First-principles data

formula; symmetry; method; remark; result
Bi2Se2S; R3m; r2SCAN+rVV10 and r2SCAN; signs depend on the cell's orientation; "piezoelectric stress coefficient (e15) -0.21 C/m²; piezoelectric stress coefficient (e22) 0.17 C/m²; piezoelectric stress coefficient (e31) -0.12 C/m²; piezoelectric stress coefficient (e33) -0.21 C/m²"
ZrV3O9; Cc; r2SCAN+U and HSE06; signs depend on the cell's orientation; "piezoelectric stress coefficient (e31) -0.16 C/m²; piezoelectric stress coefficient (e32) -0.19 C/m²; piezoelectric stress coefficient (e33) 0.01 C/m²; piezoelectric stress coefficient (e35) 0.01 C/m²"
Zn4TeSe3; P-43m; r2SCAN+rVV10 and r2SCAN; signs depend on the cell's orientation; piezoelectric stress coefficient (e14) -0.01 C/m²
Cu2VO3(AsO4); Cm; r2SCAN and HSE06; signs depend on the cell's orientation; "piezoelectric stress coefficient (e11) 1.27 C/m²; piezoelectric stress coefficient (e12) 0.23 C/m²; piezoelectric stress coefficient (e13) 0.13 C/m²; piezoelectric stress coefficient (e15) -0.31 C/m²; piezoelectric stress coefficient (e24) -0.18 C/m²; piezoelectric stress coefficient (e26) 0.00 C/m²"
WN2; P6422; r2SCAN; signs depend on the cell's orientation; piezoelectric stress coefficient (e14) 0.17 C/m²
Cd2Sn2SbP3; C2; r2SCAN+rVV10 and r2SCAN; signs depend on the cell's orientation; "piezoelectric stress coefficient (e14) 0.04 C/m²; piezoelectric stress coefficient (e16) 0.03 C/m²; piezoelectric stress coefficient (e21) 0.06 C/m²; piezoelectric stress coefficient (e22) 0.05 C/m²; piezoelectric stress coefficient (e23) -0.07 C/m²; piezoelectric stress coefficient (e25) -0.02 C/m²"
GeSiON2; Cm; r2SCAN; signs depend on the cell's orientation; "piezoelectric stress coefficient (e31) -0.05 C/m²; piezoelectric stress coefficient (e32) -0.18 C/m²; piezoelectric stress coefficient (e33) 0.32 C/m²; piezoelectric stress coefficient (e35) 0.00 C/m²"
RhGeS; P21; r2SCAN; signs depend on the cell's orientation; "piezoelectric stress coefficient (e34) -0.08 C/m²; piezoelectric stress coefficient (e36) 0.04 C/m²"
Cu2AlBS4; I-4; r2SCAN; signs depend on the cell's orientation; "piezoelectric stress coefficient (e14) 0.11 C/m²; piezoelectric stress coefficient (e15) -0.12 C/m²; piezoelectric stress coefficient (e31) -0.14 C/m²; piezoelectric stress coefficient (e36) -0.02 C/m²"
HfSnSi2O7; C2; r2SCAN; signs depend on the cell's orientation; "piezoelectric stress coefficient (e34) -0.01 C/m²; piezoelectric stress coefficient (e36) -0.15 C/m²"
Cu3POSe3; Cm; r2SCAN; signs depend on the cell's orientation; "piezoelectric stress coefficient (e31) 0.52 C/m²; piezoelectric stress coefficient (e32) 0.20 C/m²; piezoelectric stress coefficient (e33) 0.44 C/m²; piezoelectric stress coefficient (e35) -0.18 C/m²"
Ca2LaTaO6; Pc; r2SCAN; signs depend on the cell's orientation; "piezoelectric stress coefficient (e31) -0.33 C/m²; piezoelectric stress coefficient (e32) 0.47 C/m²; piezoelectric stress coefficient (e33) -0.12 C/m²; piezoelectric stress coefficient (e35) 0.46 C/m²"
14H-SiC; P3m1; r2SCAN; signs depend on the cell's orientation; "piezoelectric stress coefficient (e15) 0.03 C/m²; piezoelectric stress coefficient (e22) 0.00 C/m²; piezoelectric stress coefficient (e31) 0.00 C/m²; piezoelectric stress coefficient (e33) 0.02 C/m²"
NaS2; I-42d; r2SCAN; signs depend on the cell's orientation; "piezoelectric stress coefficient (e14) 0.03 C/m²; piezoelectric stress coefficient (e36) 0.05 C/m²"
Ag2MgSnSe4; I-4; r2SCAN+rVV10 and r2SCAN; signs depend on the cell's orientation; "piezoelectric stress coefficient (e14) 0.33 C/m²; piezoelectric stress coefficient (e15) -0.03 C/m²; piezoelectric stress coefficient (e31) -0.01 C/m²; piezoelectric stress coefficient (e36) 0.19 C/m²"
GaSe2; P1; r2SCAN+rVV10 and r2SCAN; signs depend on the cell's orientation; "piezoelectric stress coefficient (e11) -0.07 C/m²; piezoelectric stress coefficient (e12) 0.17 C/m²; piezoelectric stress coefficient (e13) 0.01 C/m²; piezoelectric stress coefficient (e14) 0.03 C/m²; piezoelectric stress coefficient (e15) -0.08 C/m²; piezoelectric stress coefficient (e16) 0.14 C/m²"